Simulation summary

Crystal; Symmetry; Functional; Single-crystal elastic constant C11 [GPa]; Single-crystal elastic constant C12 [GPa]; Single-crystal elastic constant C13 [GPa]; Single-crystal elastic constant C22 [GPa]; Single-crystal elastic constant C23 [GPa]; Single-crystal elastic constant C33 [GPa]
CuMg2V2O8; P21/c; r²SCAN; 215; 87.8; 65.9; 208; 80.4; 182